Computed values

| crystal | case | functional | result |
|---|---|---|---|
| β-Si3N4(0001) surface with 6.0 NH2/nm² and 6.0 NH/nm² | reaction N-H* + Mo(NtBu)2(NMe2)2 → N-Mo(NtBu)2(NMe2)* + HNMe2 (first ligand exchange), periodic surface cell, 1.50 nm² | r²SCAN+rVV10 | H-N distance at the transition state (a bond that the reaction forms) 1.26 Å; Mo-N distance at the transition state (a bond that the reaction forms) 2.31 Å; N-H distance at the transition state (a bond that the reaction breaks) 1.34 Å; Mo-N distance at the transition state (a bond that the reaction breaks) 2.20 Å; lower bound on the transition state's imaginary frequency 1171 cm-1 |
| α-cristobalite SiO2(101) with 4.9 single silanols per nm² | reaction O-Hf(C5H5)(NMe2)2* → O-Hf(C5H5)(NMeCH2)* + HNMe2 (hydrogen transfer between ligands; following O-H* + HfCp(NMe2)3 → O-Hf(C5H5)(NMe2)2* + HNMe2; the grafted Hf is bonded to one O of the surface), 1.63 nm² cell | r²SCAN+rVV10 | H-N distance at the transition state (a bond that the reaction forms) 1.31 Å; Hf-C distance at the transition state (a bond that the reaction forms) 2.44 Å; C-H distance at the transition state (a bond that the reaction breaks) 1.51 Å; Hf-N distance at the transition state (a bond that the reaction breaks) 2.17 Å; lower bound on the transition state's imaginary frequency 1379 cm-1 |